r²SCAN-D4//ωB97X-D3(BJ) predicts that the pre-reaction complex of the gas-phase protolysis Nb(CH3)3Cl2 + CH3OH → Nb(CH3O)(CH3)3Cl + HCl (singlet state) (remark: not checked against measurements) has a H − H(separated reactants) at 298 K of -21.7 kJ/mol.

HSE06-D3(BJ)//r²SCAN+rVV10 predicts that the etch step (*Si)2(*SiCl)SiCl + ClF(g) → (*Si)2SiClF + *SiCl2 (ClF breaking the Si-Si dimer bond) on Cl-Si(100) surface (2×1, 1 Cl on each dimer atom) (periodic slab with a lateral area of 1.18 nm²) (remark: not checked against measurements; the molecule's second half may instead land elsewhere or escape) has a ΔE (separated reactants → product) of -3.60 eV.

RPBE//rev-vdW-DF2 predicts that the formation of ring-opened SiHN(C(CH3)(NCH3))(CH3)* from cyclo[C(CH3)N(CH3)SiHN(CH3)]* on Ni(111) (remark: not checked against measurements) has an energy of reaction with all species adsorbed separately of -0.56 eV.

r²SCAN with a full core hole predicts that an O atom (neighbours Zn at 1.93 Å (which has 4 O), Zn at 1.95 Å (4 O), Zn at 2.00 Å (4 O), Zn at 2.13 Å (4 O)) in amorphous Ga-Zn-O with Ga:Zn = 1:2 (pristine structure from quench run 1, 1 eV line broadening, absolute energy scale set by the measured peak of ZnO) (remark: not checked against measurements; a learned potential made the glass) has an absolute height of the 1st of 3 peaks in the oxygen K-edge absorption spectrum of 1.08 Mb, a σ_peak (O K-edge, 2nd of 3 peaks) of 0.90 Mb and an absolute height of the 3rd of 3 oxygen K-edge absorption peaks of 0.47 Mb.

r²SCAN+rVV10 predicts that the reaction Si3H8(g) → Si3H7* + H* (dissociative adsorption) at the two atoms of one dimer (bare Ge and bare Ge) on clean Ge(001)-2×1 (2.56 nm² cell) has a TS distance between the Si and Ge atoms that become bonded of 2.80 Å, a TS distance between the H and Ge atoms that become bonded of 1.71 Å, a d(Si–H) at the TS (bond cleaved) of 1.73 Å and a lower-bound estimate of the transition structure's imaginary frequency of 184 cm^-1.

DFT-r2SCAN gives an O atom (bonded to 3 In and 1 Zn; 3.60 Å from the defect) at an O vacancy (charge +2; the missing O was bonded to 4 In; nearest metals In at 2.1 Å, In at 2.4 Å, In at 2.6 Å, In at 3.1 Å and In at 3.1 Å) in amorphous In-Zn-O with In:Zn = 5:1 (remark: not checked against measurements; a learned potential made the glass; without the cell's charged background, about 0.2 eV higher per unit of positive charge; with the core hole its sign may differ) an O 1s binding energy shift in the initial-state approximation, relative to the O mean in the pristine film of 0.15 eV and an O 1s binding energy shift in the initial-state approximation, relative to the same atom without the defect of 0.00 eV.

r²SCAN+rVV10 predicts that the reaction Y-O-H* + SiH(NMe2)3 → Y-O-SiH(NMe2)2* + HNMe2 (next cycle's ligand exchange; following O-H* + YCp3 → O-Y(C5H5)2* + CpH and then O-Y(C5H5)2* + H2O → O-Y(C5H5)(OH)* + CpH and then O-Y(C5H5)(OH)* + H2O → O-Y(OH)2* + CpH; the grafted Y is bonded to three O and one OH of the surface) on α-cristobalite SiO2(101) surface with 4.9 single silanol groups/nm² (periodic cell with a 1.63 nm² cross section) (remark: not checked against measurements; a surface group had already gained or lost an atom, unlike in the equation; the reference surface relaxed to a lower form; the starting fragment isn't quite the equation's) has an E(pre-reaction complex) − E(surface) − E(gas-phase reactant) of -1.20 eV, a reaction energy with reactants and products at infinite separation of -0.89 eV, an energy of the separated products relative to the separated reactants for the best site identified of -1.65 eV, an energy of the adsorbed products relative to the separated reactants, prior to desorption of -1.20 eV and a desorption energy E_des of the gaseous product of 0.31 eV.

r²SCAN on r²SCAN+rVV10 geometries predicts that a Si atom (in a molecule with no bond to the surface; bonded to N and 3 C) of intact adsorbed SiMe3(NMe2) on ruthenium (0001) bearing a complete H adlayer in the fcc positions (adsorption density 0.99 nm⁻²) (remark: the hole is probably overscreened in this small cell) has a Bader charge on core-ionised Si, counting the hole's positive charge of 2.15 e and a core-hole-induced increase in the adsorbate's Bader electron count (overestimates CT) of 0.21.

DFT-r2SCAN gives an O atom (bonded to 4 In; 2.75 Å from the defect) at interstitial H (charge +1; as a hydroxyl; nearest metals Ga at 2.5 Å, In at 2.6 Å, In at 2.8 Å, In at 3.1 Å and In at 3.3 Å) in amorphous 3:2:1 indium-gallium-zinc oxide (remark: such values missed their lab check; a learned potential made the glass) a ¹⁷O quadrupolar coupling constant C_Q of -2.67 MHz and an asymmetry parameter η of the electric field gradient tensor of 0.45.

HSE06 on r²SCAN geometries predicts that an In atom (bonded to 6 O; 3.20 Å from the defect) at interstitial H (charge +1; as a hydroxyl; nearest metals In at 2.5 Å, In at 2.6 Å, Ga at 2.6 Å, Zn at 2.7 Å and In at 2.7 Å) in amorphous In-Ga-Zn oxide (In:Ga:Zn = 2:1:3) (remark: such values missed their lab check, which had only other elements; a learned potential made the glass) has a ¹¹⁵In C_Q of -358 MHz.

binary-encounter-Bethe (BEB) theory on G0W0 levels//ωB97X-D3(BJ) gives gaseous SnF4(C2H4) (name: (ethylene)tetrafluorotin) (remark: not checked against measurements) an incident electron energy at maximum ionization cross section of 98 eV.

DFT-r2SCAN gives a Ga atom (bonded to 4 O; 2.54 Å from the defect) at interstitial H (charge +1; as a hydroxyl; nearest metals Ga at 2.5 Å, In at 2.6 Å, Ga at 2.7 Å, In at 2.9 Å and Ga at 2.9 Å) in amorphous 2:3:1 indium-gallium-zinc oxide (remark: not checked against measurements; a learned potential made the glass; without the cell's charged background, about 0.2 eV higher per unit of positive charge; with the core hole its sign may differ) a Ga 1s binding energy shift in the initial-state approximation, relative to the Ga mean in the pristine film of 0.13 eV and a Ga 1s binding energy shift in the initial-state approximation, relative to the same atom without the defect of -0.05 eV.